First-principles data

Q: What does HSE06 on r2SCAN geometries give for an In atom (neighbours O at 2.06, 2.15, 2.15, 2.15 and 2.23 Å; nearest metal Zn at 3.01 Å; 2.72 Å from the defect) at interstitial H (charge 0; as H on metal; nearest metals Zn at 1.8 Å, In at 2.1 Å, In at 2.7 Å, Ga at 3.2 Å and In at 3.5 Å) in amorphous InGaZnO4 generated with a cooling rate of 270 K/ps (remark: a learned potential made the glass; the structure isn't a minimum in HSE06; this method's Ga and In couplings were 30 to 70% too small in two measured radicals; the isotropic part lacks core polarization; this form is never the stable one in HSE06)?
A: The isotropic ¹¹⁵In hyperfine coupling is -67.8 MHz, the principal ¹¹⁵In hyperfine value (smallest in size) is -65.8 MHz, the principal ¹¹⁵In hyperfine value (middle in size) is -67.3 MHz and the principal ¹¹⁵In hyperfine value (largest in size) is -70.4 MHz.

Q: What does GGA-PBEsol give for a cluster of 5 Al atoms on α-cristobalite SiO2(101) with 4.9 surface F per nm² (not reacted with the substrate) (remark: the same calculation in r2SCAN+rVV10 missed its lab check; rests on an intact structure that is metastable against reacting with the surface; the flat form isn't level)?
A: The energy of the heaped or upright form less the flat-lying form is 0.01 eV.